Simulation summary

formula & symmetry & system & method & remark & result \\
\hline
PbCdSSe & R3m, #160 & at 2 GPa & revPBE+D3(BJ) & - & hole effective mass (harmonic mean over directions) 0.434 m_e \\
ScInAlGaO$_{6}$ & R3, #146 & - & DFT (PBEsol) & doubtful & hole effective mass (harmonic mean over directions) 2.184 m_e \\
ordered Ba$_{0.5}$Sr$_{0.5}$TiO$_{3}$ & Fm-3m, #225 & +2.4% biaxial strain in the (001) plane & DFT (PBE) & doubtful & hole effective mass (harmonic mean over directions) 1.192 m_e \\
SnZnO2 & Aem2 & - & DFT (LDA) & doubtful & hole effective mass (harmonic mean over directions) 1.661 m_e \\
SrPbPBr & Pmm2 & - & LAK & - & hole effective mass (harmonic mean over directions) 1.113 m_e \\
SnSi6C7 & R3m & -2% biaxial strain in the (0001) plane & DFT (PBEsol) & doubtful: the gap is so narrow that the bands may be inverted & hole effective mass (harmonic mean over directions) 0.605 m_e \\
ordered In$_{0.5}$Al$_{0.5}$NO$_{4}$ & C2, #5 & - & SCAN & - & hole effective mass (harmonic mean over directions) 3.443 m_e \\
Cd3SeTe2 & Imm2 & - & DFT (PBEsol) & - & hole effective mass (harmonic mean over directions) 0.131 m_e \\
LaSnAlTiO6 & F-43m & - & DFT (PBEsol) & doubtful & hole effective mass (harmonic mean over directions) 0.841 m_e \\
PbMgSSe & Pmm2, #25 & - & DFT (PBE) & - & hole effective mass (harmonic mean over directions) 0.340 m_e; shear modulus (VRH average) 20.59 GPa; Hill-averaged Young's modulus 52.16 GPa; isotropic Poisson ratio (VRH) 0.266; v$_{L}$ (polycrystal) 3.474 km/s \\
SnSi$_{2}$O$_{6}$ & C2, #5 & -2.25% biaxial strain in the (001) plane, other dimensions held & DFT (PBE) & - & hole effective mass (harmonic mean over directions) 2.977 m_e \\
alpha-tellurium dioxide & - & - & WC & - & hole effective mass (harmonic mean over directions) 2.063 m_e \\
NbVO$_{5}$ & Cm, #8 & at 16 GPa & DFT (PBE) & - & hole effective mass (harmonic mean over directions) 1.825 m_e \\
ordered Cd$_{0.5}$Zn$_{0.5}$F$_{2}$ & - & two-dimensional (2D) nanosheet, +3.6% uniaxial strain along a shortest lattice vector & PW91 & - & hole effective mass (harmonic mean over directions) 3.102 m_e \\
ScInN2 & R-3m & - & DFT (LDA) & - & hole effective mass (harmonic mean over directions) 0.397 m_e; shear modulus (VRH average) 116.1 GPa; Hill-averaged Young's modulus 294.0 GPa; elastic tensor component C$_{11}$ 409.2 GPa; elastic tensor component C$_{12}$ 123.3 GPa \\
SnPbSSe & - & sheet, +0.75% biaxial strain in its plane & DFT (LDA) & - & hole effective mass (harmonic mean over directions) 0.204 m_e; energy relative to the unstrained structure 1.111 meV atom⁻¹; average in-plane stress σ$_{2D}$ (+ tensile, − compressive) 0.518 N/m \\
ZrPtS$_{2}$Se$_{2}$ & - & two-dimensional (2D) nanosheet, +3.2% biaxial strain in its plane & DFT (r2SCAN) & - & hole effective mass (harmonic mean over directions) 0.835 m_e \\
Cs$_{2}$NaFeF$_{6}$ & Fm-3m, #225 & - & DFT (LDA) & doubtful & hole effective mass (harmonic mean over directions) 7.824 m_e \\
ordered Hf$_{0.25}$Ti$_{0.75}$O$_{2}$ & Cm, #8 & -3.6% biaxial strain in the (001) plane, other dimensions held & GFN1-xTB (tight binding) & doubtful & hole effective mass (harmonic mean over directions) 3.377 m_e \\
ZnAl2O4 spinel & Fd-3m & +3% biaxial strain in the (001) plane, other dimensions held & revPBE & doubtful & hole effective mass (harmonic mean over directions) 0.869 m_e \\
ScB5N6 & P-62m & - & PBE+D3(BJ) & doubtful & hole effective mass (harmonic mean over directions) 2.549 m_e \\
BaSrSnTiO6 & Pmm2 & - & DFT (LDA) & doubtful & hole effective mass (harmonic mean over directions) 1.070 m_e \\
GaTaO4 & C2 & - & TPSS & doubtful & hole effective mass (harmonic mean over directions) 5.104 m_e \\
CdZnTe2 & P-4m2 & - & MS2 & - & hole effective mass (harmonic mean over directions) 0.203 m_e \\
ordered CuAl$_{0.5}$Ga$_{0.5}$O$_{2}$ & P-31m, #162 & - & PBE+D4 & doubtful & hole effective mass (harmonic mean over directions) 6.249 m_e \\
ScFeCl$_{6}$ & - & two-dimensional (2D) nanosheet, +1% biaxial strain in its plane & DFT (PBE) & doubtful & hole effective mass (harmonic mean over directions) 4.853 m_e \\
InGaO$_{3}$ & R-3, #148 & +2.4% biaxial strain in the (0001) plane & GLLB-SC & - & hole effective mass (harmonic mean over directions) 2.473 m_e \\
GaAlO3 & Cm & -3% biaxial strain in the (010) plane & DFT (LDA) & doubtful & hole effective mass (harmonic mean over directions) 0.996 m_e \\
BaPbTi$_{2}$O$_{6}$ & Pmm2, #25 & - & DFT (PBEsol) & doubtful & hole effective mass (harmonic mean over directions) 0.885 m_e \\
ordered Hf$_{0.5}$Ti$_{0.5}$O$_{2}$ & C2/m, #12 & +1.6% biaxial strain in the (001) plane, other dimensions held & DFT (PBEsol) & doubtful & hole effective mass (harmonic mean over directions) 1.862 m_e; energy relative to the unstrained structure 7.797 meV atom⁻¹ \\
YLuSi2O7 & C2 & on the lattice of LuInSi2O7 & DFT (r2SCAN) & - & hole effective mass (harmonic mean over directions) 2.946 m_e \\
Ag1 Al1 As2 P2 & C2 & - & DFT (r2SCAN) & - & hole effective mass (harmonic mean over directions) 0.546 m_e \\